First-principles data

Task: estimate the rev-vdW-DF2 result for a stack of MoSe2, WSe2 and WSe2 (bottom to top) in AbA CaC BcB stacking (stacking notation starts at the bottom, capitals mark anions, common in-plane lattice imposed on the layers) (remark: not checked against measurements; sensitive to the choice of valence shells).
Answer: interlayer binding energy (per interface) 22.45 meV/Å²

Task: estimate the rev-vdW-DF2 result for a bilayer of GaSe-type GaInS2 (S-Ga-In-S from the bottom) on ZrS2 sliding from AbC AccA to AbC BaaB stacking (sites lettered from the bottom, anions in capitals, strained to a common lattice) (remark: not checked against measurements; this method probably binds layers somewhat too strongly).
Answer: interlayer binding energy (in AbC AccA stacking) 17.07 meV/Å², sliding barrier (out of AbC AccA stacking) 19.46 meV per unit cell, sliding barrier per area (out of AbC AccA stacking) 1.646 meV/Å² and sliding barrier (out of AbC BaaB stacking) 8.23 meV per unit cell

Q: What does r²SCAN+rVV10 give for 6L WS2 with layer sequence AbA–BcB–CaC–BcB–CaC–BcB (bottom to top) (site letters run upward through the stack, cations lowercase and anions uppercase) (remark: not checked against measurements)?
A: The interlayer binding energy (per interface) is 22.39 meV/Å².

Task: estimate the r²SCAN+rVV10 result for monolayer ZrS2 on a polar monolayer of CuInP2Se6 (√3×√3 on 1×1 cells, rotated by 30°, the polar layer strained to fit, the polar layer's dipole away from ZrS2, which lies on its side without the Cu) (remark: not checked against measurements).
Answer: interlayer binding energy 16.87 meV/Å², interlayer spacing between the facing atomic planes 3.140 Å, electrostatic potential step (vacuum above minus below) -0.461 V and electron transfer from the polar layer to ZrS2 2.97 ×10¹² cm⁻²

Task: estimate the optB86b-vdW result for a 3-layer GaS slab stacked AbbA BaaB AbbA from bottom to top (site letters run upward through the stack, cations lowercase and anions uppercase) (remark: not checked against measurements; this method probably binds layers somewhat too strongly).
Answer: interlayer binding energy (per interface) 19.11 meV/Å²

Q: What does DFT (LDA) give for a PtSSe (S-Pt-Se from the bottom) on PtS2 bilayer sliding from AbC AbC to AbC BcA stacking (stacking notation starts at the bottom, capitals mark anions, common in-plane lattice imposed on the layers) (remark: not checked against measurements; the LDA lacks long-range dispersion)?
A: The interlayer binding energy (in AbC AbC stacking) is 22.90 meV/Å².

Q: What does rev-vdW-DF2 give for a bilayer of MoSiGeN4 (N-Si-N-Mo-N-Ge-N from the bottom) sliding from AbBcBbA BcCaCcB to AbBcBbA CaAbAaC stacking (site letters run upward through the stack, cations lowercase and anions uppercase) (remark: not checked against measurements; this method probably binds layers somewhat too strongly)?
A: The interlayer binding energy (in AbBcBbA CaAbAaC stacking) is 22.22 meV/Å², the sliding barrier (out of AbBcBbA CaAbAaC stacking) is 15.52 meV per unit cell, the sliding barrier per area (out of AbBcBbA CaAbAaC stacking) is 2.052 meV/Å² and the sliding barrier (out of AbBcBbA BcCaCcB stacking) is 9.98 meV per unit cell.

Q: What does rev-vdW-DF2 give for monolayer boron phosphide on a polar monolayer of CuInP2Se6 (2×2 on 1×1 cells, the polar layer strained to fit, the polar layer's dipole towards boron phosphide, which lies on its side with the Cu) (remark: not checked against measurements; sensitive to the choice of valence shells)?
A: The interlayer binding energy is 17.68 meV/Å² and the interlayer spacing between the facing atomic planes is 3.560 Å.